Simulation summary

Formula	System	Method	Remark	⁶⁹Ga isotropic hyperfine coupling [MHz]	Dipolar hyperfine coupling T(⁶⁹Ga) (A∥ = A_iso + 2T) [MHz]
wurtzite GaN	Sb substitutional on N, charge +2, spin 1, about C1 symmetry, nucleus: Ga with 3 N at 1.91 Å and 1 Sb at 2.55 Å, 2.55 Å from the atom with the most spin	r2SCAN on HSE06 geometries	the ground state is unsure; the isotropic part lacks core polarization; in a test radical the isotropic part was over 25% off the all-electron value	-86.4	12.5